With HISS, we obtain for the oxygen vacancy complexed with nitrogen in the vicinity of the interface of amorphous Al₂O₃ with bixbyite-type In₂O₃(001) (5.2 Å into the amorphous Al2O3 from interface 1) (remark: one site in one model; shallow levels aren't counted; the passivant doesn't stay bonded at the defect; the defect moves or rebonds away from this site; includes a wider rearrangement of the stack; a more oxidized form may be more stable; its depth differs with its charge) a net charge of the most stable defect state at EF − EV = 0 in bixbyite In₂O₃ of 5 e.